Simulation summary

r²SCAN gives intermetallic Th₂Ga [I4/mcm, tetragonal] a bulk modulus B of 73 GPa.